## Ag2 B2 S2 Se1 Te1 (C2)
hybrid DFT (HSE06) results
remark: doubtful: the cell and its end members may not have kept one structure
ΔE_mix vs. C2 Ag₂B₂S₃Se and C2 Ag₂B₂Te₃Se: 3.328 meV/atom